Computed values

Calculations on La6SbPSe4 (C2/m, no. 12) with r²SCAN+D4 yield a N(E) within ~0.4 eV of EF of 0.484 states/eV per atom.
With evGW@r²SCAN, we obtain for CsAu2Cl2I (P21/m, no. 11) a calculated Eg of 2.62 eV.
Calculations on InB2AlN4 (I-4) with vdW-DF3-opt2 yield an atomic volume of 8.9 Å3/atom.
With DFT (r2SCAN), we obtain for GaAl2PAs2 (P3m1, no. 156) (ε_biax = +2.4% in the (0001) plane) a strain perpendicular to the (0001) plane of -1.097 %.
With DFT-PBEsol, we obtain for TaV3Pt4 (I4/mmm, no. 139) a polycrystalline longitudinal sound velocity of 5.421 km s⁻¹, an isotropic aggregate VS of 3.079 km s⁻¹ and a θD^el of 419.6 K.
With DFT (LDA), we obtain for Ru3As2 (P-3m1, no. 164) an E_f of -0.07 eV atom⁻¹.
Calculations on ScCu2InO4 (P-3m1, no. 164) with DFT (r2SCAN) yield an atomic volume of 13.2 Å3/atom.
Calculations on LaPdSi (P63/mmc, no. 194) with DFT (r2SCAN) yield an E_f of -0.98 eV atom⁻¹.